When LaMgAg2In2 (space group P-3m1) is calculated with DFT-r2SCAN, the 400–700 nm absorption cross section per volume of a sphere in water in the small-particle limit is 19 μm²/μm³ and the 700–1350 nm absorption cross section per volume of a sphere in water in the small-particle limit is 7.5 μm²/μm³. We ran DFT-r2SCAN on trigonal CaLaPd₂Cu₂ (space group P-3m1, #164) and found that its 400–700 nm absorption cross section per volume of a sphere in water in the small-particle limit is 17 μm²/μm³ and its 700–1350 nm absorption cross section per volume of a sphere in water in the small-particle limit is 6.9 μm²/μm³. We ran DFT-r2SCAN on orthorhombic LaNiCuGa₅ (space group Imm2, #44) and found that its 400–700 nm absorption cross section per volume of a sphere in water in the small-particle limit is 12 μm²/μm³ and its 700–1350 nm absorption cross section per volume of a sphere in water in the small-particle limit is 4.3 μm²/μm³. We ran DFT-r2SCAN on hexagonal LaMn₂Ir₃ (space group P6/mmm, #191) and found that its 400–700 nm absorption cross section per volume of a sphere in water in the small-particle limit is 13 μm²/μm³ and its 700–1350 nm absorption cross section per volume of a sphere in water in the small-particle limit is 3.7 μm²/μm³. We ran r2SCAN+rVV10 on orthorhombic Te₃Se (space group Cmmm, #65) and found that its 400–700 nm absorption cross section per volume of a sphere in water in the small-particle limit is 2.4 μm²/μm³ and its 700–1350 nm absorption cross section per volume of a sphere in water in the small-particle limit is 0.35 μm²/μm³. When monoclinic La₆Ge₂BiSe₃ (space group C2/m, #12) is calculated with r2SCAN+rVV10, the 400–700 nm absorption cross section per volume of a sphere in water in the small-particle limit is 13 μm²/μm³ and the 700–1350 nm absorption cross section per volume of a sphere in water in the small-particle limit is 6.2 μm²/μm³. When hexagonal Y₃RhPd₂Sn₃ (space group P-62m, #189) is calculated with DFT-r2SCAN, the 400–700 nm absorption cross section per volume of a sphere in water in the small-particle limit is 12 μm²/μm³ and the 700–1350 nm absorption cross section per volume of a sphere in water in the small-particle limit is 3.9 μm²/μm³. We ran DFT-r2SCAN on TaAu3Zn2 (space group P4/mmm) and found that its 400–700 nm absorption cross section per volume of a sphere in water in the small-particle limit is 20 μm²/μm³ and its 700–1350 nm absorption cross section per volume of a sphere in water in the small-particle limit is 2.9 μm²/μm³.